Simulation summary

Compound, System, Functional, Remark, Result
(101)-oriented alpha-cristobalite SiO₂ with 4.9 Q3 Si-OH surface sites per nm², "band of the O-H stretch of weakly hydrogen-bonded OH bonded to Si (one mode per cell) at the reacting site before the step Hf-O-H* + SiMe3(NMe2) → Hf-O-SiMe3* + HNMe2 (earlier: HfCl4 binds at O-H and loses Cl as HCl, then H2O replaces the grafted group's Cl with OH, releasing HCl (three times)), cell area 1.6 nm²", DFT (PBEsol), "not checked against measurements; rough, from few k-points", "I_IR per cell (in-plane, x + y) 520 km/mol"
diamond-cubic germanium, "complex formed by substitutional nitrogen and substitutional silicon, at the measured lattice, charge 0, spin 1/2, about Cs symmetry, nucleus: Ge with 4 Ge at 2.45 Å, 6.16 Å from the atom with the most spin", HSE06 hybrid DFT, -, site spin magnetisation (Voronoi-cell integration) 0.021 electrons; integrated s spin density inside the atomic PAW sphere 0.003 electrons; p contribution to the site's PAW-sphere spin magnetisation 0.009 electrons
amorphous In-Ga-Zn oxide (In:Ga:Zn = 1:1:2), "O atom (bonded to 4 Zn at 1.92 to 2.06 Å), defect-free, quenched sample 8", HSE06 on r2SCAN geometries, such values missed their lab check; a learned potential made the glass, ¹⁷O quadrupolar coupling constant C_Q -2.50 MHz
the gas-phase protolysis SnH3Cl + H2 → SnH4 + HCl, -, PW6B95-D3(BJ)//ωB97X-D3(BJ), -, enthalpy change of the reaction at 298 K 75.1 kJ/mol